monoclinic In2HfS3 (P21/m) by HSE06 with spin–orbit coupling => σ/τ (undoped, 300 K) 0.35 ×10¹⁸ per Ω m s, σ/τ (undoped, 600 K) 2.4 ×10¹⁸ per Ω m s, σ/τ (undoped, 900 K) 5.4 ×10¹⁸ per Ω m s
hexagonal SrCaAs2 (P-62m) by r2SCAN+rVV10 and r2SCAN => most intense Raman peak 239 cm⁻¹, percentage contribution of the strongest mode to the total integrated Raman intensity 33, Raman efficiency of the strongest peak 14000 ×10⁻⁹ per cm per sr, Raman efficiency (total) 41000 ×10⁻⁹ per cm per sr, average electronic permittivity εel 7.72